Task: estimate the r2SCAN+rVV10 result for a shorted metal-ferroelectric-metal structure of Pca2_1 Hf0.5Zr0.5O2(001) with Ti-terminated TiN(111) as top and bottom electrodes (8 cation planes thick, ordered alloy, rock-salt TiN strained to fit the film, abrupt single-domain model, polarization counted from cubic fluorite, with 1/2 O added and 1/2 H added for each outermost cation at its top interface, polarized toward the top interface, planes counted from the interface that the polarization points away from) (remark: not checked against measurements).
Answer: density of states at the Fermi level in cation plane 7 0.029 per eV per cation and density of states at the Fermi level in cation plane 8 0.17 per eV per cation

Q: What does r2SCAN+rVV10 give for a ferroelectric Pca2_1 Hf0.5Zr0.5O2(001) film sandwiched between Zr(0001) electrodes under short-circuit conditions (8 cation planes thick, ordered alloy, hcp Zr strained to fit the film, abrupt single-domain model, polarization counted from cubic fluorite, polarized from bottom to top, with one O moved from the film's outermost layer into the electrode at the top interface, one per 79 Å², neutral cell, planes counted from the interface that the polarization points away from) (remark: not checked against measurements; the electrode is strained by up to 6.6%; an electrode reconstructed)?
A: The density of states at the Fermi level in cation plane 7 is 0.032 per eV per cation and the density of states at the Fermi level in cation plane 8 is 0.29 per eV per cation.